[r²SCAN+rVV10] germanium (100)-(2×1) surface passivated with one SH and one H per dimer, SH groups in a line on one side of the dimer row, reaction S-H* + TiCl4 → S-TiCl3* + HCl (first ligand exchange), 1.28 nm² slab cell: transition-state interatomic distance of the H–Cl bond made in the reaction = 1.42 Å, transition-state interatomic distance of the Ti–S bond made in the reaction = 2.51 Å, TS bond length of the S–H bond that is cleaved = 1.82 Å, TS bond length of the Ti–Cl bond that is cleaved = 2.69 Å, lower bound on ν‡ (imaginary mode, absolute value) = 104 cm^-1
[r²SCAN+rVV10] 4H-SiC(0001), otherwise H-terminated, reaction H(g) + SiH2Cl* → SiH2* + HCl(g) (abstraction by a radical) at a surface Si atom, neighbouring Si site occupied by H, cell area 0.98 nm²: transition-state interatomic distance of the H–Cl bond made in the reaction = 1.60 Å, TS bond length of the Si–Cl bond that is cleaved = 2.25 Å, lower bound on ν‡ (imaginary mode, absolute value) = 568 cm^-1